Calculations on the gas-phase dissociative electron attachment e⁻ + AlCpCl → AlCl + Cp⁻ with PBE0-D3(BJ)//ωB97X-D3(BJ) (remark: not checked against measurements) yield a thermochemical threshold E_th(0 K) of 0.01 eV. Calculations on the nearest metal to an H on metal at interstitial H (charge -1) in amorphous InGaZnO4 of low density (5.24 g/cm³) with HSE06 ΔSCF on r2SCAN geometries (remark: not checked against measurements; a learned potential made the glass; most sites probably have a lower form) yield a 1-standard-deviation spread of the Ga 2p XPS chemical shift over the 10 sites at which that atom is gallium of 0.27 eV. With hybrid DFT (HSE06), we obtain for Al replacing Hf paired with interstitial H in monoclinic hafnium dioxide [P21/c, no. 14] (charge -1, spin 1/2, about C1 symmetry, nucleus: Al with 6 O at 1.87 to 2.13 Å, part of the defect, 4.24 Å from the atom with the most spin) (remark: this charge is never the stable one) an e²qQ/h of ²⁷Al of 6.04 MHz, an asymmetry of the EFG tensor of 0.67 and an atomic spin population (Voronoi partitioning) of 0.000 electrons. With DFT (r2SCAN), we obtain for an O atom (bonded to 4 In; 3.38 Å from the defect) at interstitial H (charge -1; as H on metal; nearest metals In at 1.8 Å, Ga at 1.8 Å, In at 3.1 Å, Ga at 3.1 Å and In at 3.4 Å) in amorphous In-Ga-Zn-O (In:Ga:Zn = 3:1:1) (remark: not checked against measurements; a learned potential made the glass; usually not the lowest form at this charge; without the cell's charged background, about 0.2 eV higher per unit of positive charge; with the core hole its sign may differ) a ΔE_B(O 1s, initial state) with respect to the pristine-film O average of -0.54 eV and an initial-state O 1s core-level binding energy shift relative to the same atom in the defect-free structure of -0.05 eV. With rev-vdW-DF2, we obtain for CH2CCH* → CH2* + CHC* on Si-terminated NiSi2(111) a d_TS(C–C) of the breaking bond of 2.83 angstrom, a modulus of the imaginary harmonic frequency of the transition structure on a rigid slab of 228 cm⁻¹, a net Bader charge on the adsorbate in the activated complex of -2.32 e and a ZPE(TS) − ZPE(reactant state) of -0.14 eV. With PBEsol on HSE06 geometries, we obtain for a N monovacancy in wurtzite aluminium nitride [P63mc, no. 186] (charge +2, spin 1/2, about C3v symmetry, nucleus: Al with 4 N at 1.87 to 1.92 Å, 2.97 Å from the atom with the most spin, mean of 6 alike) (remark: rough, as it's sensitive to the k-mesh; the isotropic part lacks core polarization) an isotropic ²⁷Al HFCC of 8.32 MHz and a ²⁷Al dipolar hyperfine coupling b (A_∥ = a_iso + 2b) of 0.51 MHz. With r2SCAN with semicore states, we obtain for an O atom (bonded to 2 In and 2 Ga at 1.90 to 2.45 Å) in amorphous In-Ga mixed oxide with a molar In-to-Ga ratio of 1:1 (defect-free, quenched sample 2) (remark: such values missed their lab check; a learned potential made the glass) a ¹⁷O quadrupole coupling constant (C_Q) of -3.11 MHz. Calculations on Ti substituting for Ru at the metastable form of the coincidence interface of RuAl(110) with O-terminated α-quartz SiO2(0001) (one solute atom per 1.26 nm², matched at 10:6 surface cells, rotated by 0°, SiO2 strained by 1.1% and -1%) with DFT (r2SCAN) (remark: this method missed its lab check; an idealized interface, with no sites tried inside the SiO2; the partner has distorted; the clean interface may be only metastable; the host has moments that may be an artifact; the interface was relaxed in a higher electronic state; the conductor would break within itself first; the fracture surfaces are metastable; the bare oxygen-rich face may have a lower form) yield a Rice-Wang change in work of separation per solute atom, solute on the RuAl fracture surface (negative if embrittling) of 1.31 eV and a ΔW_sep (solute on the RuAl fracture surface) of 0.17 J/m2. With r2SCAN on HSE06 geometries, we obtain for Cu replacing Si in sinoite (disilicon dinitride oxide) (charge +1, spin 2, about C1 symmetry, nucleus: O with 1 Si at 1.61 Å and 1 Cu at 1.78 Å, 1.78 Å from the atom with the most spin) an atomic spin population (Voronoi partitioning) of 0.271 electrons. With DFT (r2SCAN), we obtain for the fcc Cu(111) / about 5 Å of melt-quenched TaN / fcc Cu(111) junction (the lowest in energy of 3 small samples, listed from the bottom up, close-packed rows parallel, the two leads aligned) (remark: a learned potential made the glass; the film has reacted with the leads) an average Bader charge of Ta atoms in the interlayer of 1.75 e and an average Bader charge of N atoms in the interlayer of -1.63 e. Calculations on the dissociation of SiCl3I* into SiCl3* and I* on the Si-terminated HfSi(210) surface (lattice parameters b < c < a) with r2SCAN+rVV10//rev-vdW-DF2 (remark: the same calculation in rev-vdW-DF2 missed its lab check; an adsorbate has partly split; the barrier may be too low, as DFT didn't follow the whole path; it probably has a faster way to split) yield an activation energy from the adsorbed reactant of 0.05 eV. Calculations on an adlayer of atomic Cl on Al-terminated Al3Ti(110) (1.4 nm² cell) with optB88-vdW//rev-vdW-DF2 (remark: not checked against measurements; the surface itself rearranges; at best metastable in rev-vdW-DF2; lies above a mixture of thinner and denser layers in rev-vdW-DF2) yield a mean energy of formation per adsorbate from Cl2(g) at 7.1 per nm² of -2.28 eV. Calculations on a free-standing (101) film of 4 cation layers cut from anatase (I41/amd) TiO2 (2×1 cell, with 1 H2O taken up on each face per 39 Å² cell) with r2SCAN+rVV10 (remark: not checked against measurements) yield a Δd_1,2/d_bulk (cation layers counted from the surface, average of both surfaces) of 0.4 % and a Δd_2,3/d_bulk (cation layers counted from the surface, average of both surfaces) of -0.3 %. Calculations on the Mn + Pd system (two neutral atoms in free space) (lowest electronic state found, the interaction energy over the bare nuclei's repulsion) with scalar-relativistic r2SCAN (remark: not checked against measurements) yield a V(r)/[Z₁Z₂e²/(4πε₀r)] at a separation of 0.25 Å of 0.176, a V(r)/[Z₁Z₂e²/(4πε₀r)] at a separation of 0.3 Å of 0.136, a V(r)/[Z₁Z₂e²/(4πε₀r)] at a separation of 0.35 Å of 0.106, a V(r)/[Z₁Z₂e²/(4πε₀r)] at a separation of 0.4 Å of 0.0846, a V(r)/[Z₁Z₂e²/(4πε₀r)] at a separation of 0.45 Å of 0.0682 and a V(r)/[Z₁Z₂e²/(4πε₀r)] at a separation of 0.5 Å of 0.0557. With rev-vdW-DF2, we obtain for the reaction Ir(C2H4)2Cp(g) + 5/2 H2(g) → Ir(s) + 9/2 C2H4(g) (remark: this method missed its lab check, putting depositions too far uphill) an electronic contribution to the reaction energy of -0.20 eV, a Gibbs reaction energy at 200 °C, all gases at 1 bar each of -1.16 eV, a Gibbs reaction energy at 300 °C, all gases at 1 bar each of -1.41 eV and a Gibbs reaction energy at 400 °C, all gases at 1 bar each of -1.65 eV. With HISS, we obtain for missing O atom near the interface of amorphous HfO2 with amorphous In3GaZn2O8 (3.4 Å into the amorphous HfO2 from interface 1, at a site bonded to 3 Hf) (remark: one site in one model; shallow levels aren't counted; the defect moves or rebonds away from this site; a lower structure may be missing) a lowest-formation-energy charge state across the whole amorphous In3GaZn2O8 band gap of 2 e.